Computed values

* ordered InAs0.2Sb0.8 (C2/m), neutral Sb monovacancy (VSb) (site 2 of 2), 30-atom simulation cell, with respect to the elemental phases: SOGGA (remark: doubtful: it includes the strain energy of another functional's geometry) formation energy E_f 0.8 eV
* SrNiTeO6 (P312), neutral Ar interstitial defect (Ar_i), 27-atom simulation cell, with respect to the elemental phases: DFT (r2SCAN) formation energy E_f 3.9 eV
* Co3Ge2 (R-3m), (10-11) surface plane, 4.2-Å-thick slab: DFT (LDA) net magnetic moment μ 0.7 μ_B/atom
* Hf8Zr2C7N (Cc), far pair: PET-MAD-S 1.6 (machine-learned potential) pair interaction energy (negative = attractive) 0.008 eV